Simulation summary

Crystal, Space group, System, Method, Remark, Result
F7 K1 Lu2, Cmmm, -, SevenNet-0 (machine-learned potential), -, bulk modulus B0 66 GPa
Cu1 Ir1 La1, P-6m2, -, DFT-r2SCAN, -, D(E) averaged from about 0.2 eV below to about 0.2 eV above EF 0.672 states/eV per atom; Fermi velocity averaged over the Fermi surface 3.464 10⁵ m/s; direction-averaged Drude plasma frequency 3.569 eV; basal-plane Drude plasma energy ħω_p 3.832 eV; Drude plasma frequency for light polarized along c 2.975 eV; ρ0λ averaged over transport directions 16.42 10⁻¹⁶ Ω m²
Ag2 Ga2 Sc1, I4/mmm, -, HSE12s, -, volume 18.8 Å³/atom
At2 H1 Lu1, P63/mmc, at a pressure of 2 GPa, r2SCAN+D3(BJ), -, volume 25.6 Å³/atom
Ag2 Pd1, P-3m1, -, PBEsol+DMFT, -, largest lasting magnetic moment of any d shell in the paramagnetic regime 0.010 μB; largest instantaneous d-shell magnetic moment 0.604 μB; QP mass enhancement 1.027
In5 P4 Sb1, I-4m2, "biaxial ε∥ = -1%, (001) plane", BEEF-vdW, -, volume 28.4 Å³/atom
Ti3N4, I-43d, on the lattice of Zr3N4, DD-RSH-CAM, -, calculated smallest direct gap 1.230 eV
Pt4AsP6N, P1, -, PET-OMAD-S (machine-learned potential), -, G_Hill 93.07 GPa; Hill Young's modulus EH 236.6 GPa; highest zone-center phonon frequency of the computed cell 640.4 1/cm; enthalpy of mixing ΔH_mix from the P21 end members Pt2P3N and Pt2AsP3 35.88 meV/atom; ν (Hill average) 0.271; longitudinal sound velocity vl (polycrystalline) 5.529 km/s
Be4 Cs1 P3, P4/mmm, uniaxial strain ε = +1% along [100], DFT-HSE06, -, calculated smallest direct gap 1.524 eV
Co3 Si2 Zr1, P6/mmm, -, DFT-HSE06, -, elastic tensor component C33 487.1 GPa; elastic tensor component C44 135.5 GPa; ν (Hill average) 0.226; longitudinal sound velocity vl (polycrystalline) 7.673 km/s; transverse elastic wave velocity in the polycrystal 4.568 km/s; Debye temperature (elastic) 649.6 K
F6 Li1 Sr1 Zn1, P312, -, rSCAN, -, calculated band gap Eg 0.00 eV
Al1 Au2 Ca1 Mg1, I-4m2, -, DFT-PBEsol, -, calculated band gap Eg 0.00 eV
Al1 H6 K1 Li1 Na1, F-43m, -, DFT (LDA), doubtful: it includes the strain energy of another functional's geometry, E_f -0.38 eV per atom
Al1 Se1 Ti1, P4/nmm, -, optPBE-vdW, -, D(E) averaged from about 0.2 eV below to about 0.2 eV above EF 0.703 states/eV per atom; G_Hill 46.57 GPa; Hill Young's modulus EH 119.6 GPa; elastic tensor component C11 137.5 GPa; elastic tensor component C12 101.9 GPa; elastic tensor component C13 54.17 GPa
Hf1 O6 Sc1 Ta1, P42nm, -, TM, doubtful: it includes the strain energy of another functional's geometry, E_f -3.35 eV per atom
Sr2LaFe2RuO9, P-3m1, -, DFT-PBEsol, -, volume 11.4 Å³/atom